- amorphous multicomponent oxide with In, Ga and Zn cations in a mole ratio of 1:3:6, Zn atom (bonded to 4 O; 3.93 Å from the defect) at an O vacancy with one H 3.6 Å away (charge -1; as H on metal; the missing O was bonded to 4 Zn; the metals nearest to the vacant site are Zn at 1.6 Å, In at 1.6 Å, Zn at 1.9 Å, Zn at 3.3 Å and Zn at 3.5 Å): r2SCAN (remark: not checked against measurements; a learned potential made the glass; metals trap two of the electrons, and in HSE06 such forms are almost never as stable as charge +1; without the cell's charged background, about 0.2 eV higher per unit of positive charge; with the core hole its sign may differ) initial-state Zn 1s binding-energy shift (relative to its element's mean in the defect-free film) -0.04 eV, initial-state Zn 1s binding-energy shift (relative to the same atom without the defect) 0.13 eV
- bare Mo(110), C atom (bonded to H and 2 C, and to Mo of the surface; C-C 1.47 Å, C-surface Mo 2.25 Å; one of 2 alike) of intact adsorbed (benzene)(1,3-cyclohexadiene)ruthenium, coverage 0.89 per nm²: RPBE ΔSCF on r²SCAN+rVV10 geometries (remark: its lab check passed, but had no case like this; partly dissociated, with a bond stretched by over 18%) core-level C 1s binding energy (from the Fermi level, calibrated to one measured line) 283.80 eV